Simulation summary

Calculations on the Ti-P pair (Ti on Ru's site and P on Ru's site) in Ru (P63/mmc) (96-site supercell) with RPBE on rescaled r2SCAN geometries (remark: the same calculation in r2SCAN missed its lab check on indium's pairs in Cu and Ag; the interaction reaches far, so further shells and periodic images may matter) yield a binding energy (of the most stable configuration found, positive if they attract) of 0.198 eV.